LDA run on Zn3Se2Te [I-4m2], (100) surface, 6.1 Å film (remark: doubtful: it includes the strain energy of another functional's geometry) finished: surface energy = 0.49 J/m²
r2SCAN run on Co8N [Fm-3m], (111) surface, 4.1 Å film (remark: doubtful: it includes the strain energy of another functional's geometry) finished: surface energy = 2.29 J/m²
PET-MAD-S 1.6 (machine-learned potential) run on Y5ScAl4 [P4/mmm], (110) surface, 7.5 Å film finished: surface energy = 1.19 J/m²
HSE06 run on Mo3CoNi2Si3 [Imm2], (100) surface, 7.4 Å film (remark: doubtful: it includes the strain energy of another functional's geometry) finished: surface energy = 1.97 J/m²
LDA run on In5Sn [R32], (10-10) surface, 4.9 Å film (remark: doubtful: it includes the strain energy of another functional's geometry) finished: surface energy = 0.55 J/m²
r²SCAN+D3(BJ) run on In2GaAs3 [No. 36], (100)-oriented surface, slab thickness = 12.3 Å finished: surface energy = 0.65 J/m²
HSE06 run on α-PbO2 [No. 60], (010)-oriented surface, slab thickness = 14.8 Å (remark: doubtful: it includes the strain energy of another functional's geometry) finished: surface energy = 0.94 J/m²
PBEsol run on MgIrRhAl [F-43m], (110) surface, 4.3 Å film finished: surface energy = 2.11 J/m²
PBEsol run on NiAu3 [P4/mmm], (110) surface, 10.2 Å film finished: surface energy = 1.45 J/m²
PBEsol run on Pd4Bi3 [I4/mmm], (101) surface, 10.4 Å film finished: surface energy = 0.94 J/m²
PBEsol run on arsenopyrite-type RhP2, (100)-oriented surface, slab thickness = 5.3 Å finished: surface energy = 1.32 J/m²
r²SCAN+SOC run on Ta4Al5 [No. 139], (100)-oriented surface, slab thickness = 8.8 Å finished: surface energy = 2.08 J/m²
AM05 run on TaPt2 [No. 139], (110)-oriented surface, slab thickness = 7.2 Å (remark: doubtful: it includes the strain energy of another functional's geometry) finished: surface energy = 2.20 J/m²
r2SCAN run on Sr2Ag2Ga [No. 15], (100)-oriented surface, slab thickness = 5.0 Å finished: surface energy = 0.60 J/m²
r2SCAN run on WRh3 [No. 139], (100)-oriented surface, slab thickness = 7.6 Å finished: surface energy = 2.88 J/m²
r2SCAN run on Sc2Ni3Zn [No. 194], (10-10)-oriented surface, slab thickness = 8.6 Å finished: surface energy = 1.87 J/m²
vdW-DF3-opt1 run on Ti2RhSi2 [No. 127], (100)-oriented surface, slab thickness = 9.1 Å (remark: doubtful: it includes the strain energy of another functional's geometry) finished: surface energy = 2.47 J/m²
PBEsol run on TiTaNi2Si2 [No. 38], (010)-oriented surface, slab thickness = 5.9 Å finished: surface energy = 2.31 J/m²
HSE06 run on Ni3Cu5In4 [No. 164], (10-10)-oriented surface, slab thickness = 11.1 Å (remark: doubtful: it includes the strain energy of another functional's geometry) finished: surface energy = 1.32 J/m²
HISS run on LiBa2CuP2 [No. 187], (11-20)-oriented surface, slab thickness = 8.6 Å (remark: doubtful: it includes the strain energy of another functional's geometry) finished: surface energy = 0.72 J/m²
optB88-vdW run on NaLi2LaP2 [P-3m1], (11-20) surface, 4.3 Å film (remark: doubtful: it includes the strain energy of another functional's geometry) finished: surface energy = 0.90 J/m²
HSE06 run on ScHfIrPd [F-43m], (110) surface, 6.9 Å film (remark: doubtful: it includes the strain energy of another functional's geometry) finished: surface energy = 1.56 J/m²
PBEsol run on Co4NiAl3 [No. 160], (11-20)-oriented surface, slab thickness = 3.9 Å finished: surface energy = 2.06 J/m²
PBEsol run on Zr2IrP [No. 11], (010)-oriented surface, slab thickness = 5.7 Å finished: surface energy = 2.07 J/m²
r2SCAN run on Sc2InSe [No. 194], (11-20)-oriented surface, slab thickness = 9.1 Å finished: surface energy = 0.99 J/m²
PBEsol run on Ta3VW2 [P4/mmm], (110) surface, 6.8 Å film finished: surface energy = 2.99 J/m²
r²SCAN+SOC run on Y4ZnGa3 [No. 44], (010)-oriented surface, slab thickness = 10.7 Å (remark: doubtful: it includes the strain energy of another functional's geometry) finished: surface energy = 1.37 J/m²
HSE12s run on BaMgAg [No. 62], (001)-oriented surface, slab thickness = 4.5 Å (remark: doubtful: it includes the strain energy of another functional's geometry) finished: surface energy = 0.46 J/m²
r2SCAN run on Nb2Au3 [No. 139], (110)-oriented surface, slab thickness = 8.1 Å finished: surface energy = 1.71 J/m²
PET-MAD-S 1.6 (machine-learned potential) run on Y3Sc2 [No. 15], (001)-oriented surface, slab thickness = 4.1 Å (remark: doubtful) finished: surface energy = 1.26 J/m²
MS-B86bl run on CrAs2 [No. 36], (010)-oriented surface, slab thickness = 17.0 Å (remark: doubtful: it includes the strain energy of another functional's geometry) finished: surface energy = 0.91 J/m²
HSE06 run on CdTe [No. 61], (010)-oriented surface, slab thickness = 13.8 Å finished: surface energy = 0.15 J/m²